{"compound": "Lu2CCl2", "space_group": "R-3m", "system": "at 1.5 GPa", "method": "rVV10", "lowest zone-center optical phonon frequency (negative if imaginary) [cm⁻¹]": 90.14}
{"compound": "β-molybdenum monoboride", "space_group": "Cmcm", "system": "(100) biaxial strain, ε = +3.6%", "method": "rev-vdW-DF2", "lowest zone-center optical phonon frequency (negative if imaginary) [cm⁻¹]": 174.7}
{"compound": "Ru2CuAl", "space_group": "P4/mmm", "method": "LDA", "lowest zone-center optical phonon frequency (negative if imaginary) [cm⁻¹]": 41.26}
{"compound": "diruthenium trioxide", "space_group": "Immm", "method": "GFN1-xTB (tight binding)", "lowest zone-center optical phonon frequency (negative if imaginary) [cm⁻¹]": -207.2}
{"compound": "MgRb2GeTe4", "space_group": "I-42m", "system": "(100) biaxial strain, ε = +0.8%", "method": "r²SCAN", "lowest zone-center optical phonon frequency (negative if imaginary) [cm⁻¹]": 47.26}
{"compound": "dihafnium nitride", "space_group": "I4_1/amd", "method": "SevenNet-0 (machine-learned potential)", "lowest zone-center optical phonon frequency (negative if imaginary) [cm⁻¹]": 90.39}
{"compound": "Ge3In2S6", "space_group": "R3m", "system": "on the lattice of Ge3Bi2S6", "method": "r2SCAN+rVV10", "lowest zone-center optical phonon frequency (negative if imaginary) [cm⁻¹]": 25.76}
{"compound": "Zn4YMg", "space_group": "P6/mmm", "method": "HSE", "lowest zone-center optical phonon frequency (negative if imaginary) [cm⁻¹]": 84.84}
{"compound": "1T-zirconium(IV) telluride", "system": "+1.5% [1-100] uniaxial strain", "method": "LDA", "lowest zone-center optical phonon frequency (negative if imaginary) [cm⁻¹]": 103.5}
{"compound": "LaHBr2", "space_group": "P6_3/mmc", "method": "rVV10", "lowest zone-center optical phonon frequency (negative if imaginary) [cm⁻¹]": 21.11}
{"compound": "elemental sulfur", "space_group": "Cmcm", "system": "external pressure of 6 GPa", "method": "r2SCAN+D3(BJ)", "lowest zone-center optical phonon frequency (negative if imaginary) [cm⁻¹]": 97.38}
{"compound": "AsOF", "space_group": "Pna21", "method": "PET-OMat-S+D3(BJ) (machine-learned potential)", "remark": "doubtful: it relaxed to a cell whose proportions differ from the given one's by over 8%", "lowest zone-center optical phonon frequency (negative if imaginary) [cm⁻¹]": 53.89}